DFT results

[r²SCAN] Sc₂AgAu₂Zn₃ (space group No. 115): number of electrons in occupied 3d states per Zn atom = 10, centre of gravity of the occupied Zn 3d states with respect to the Fermi energy = -7.51 eV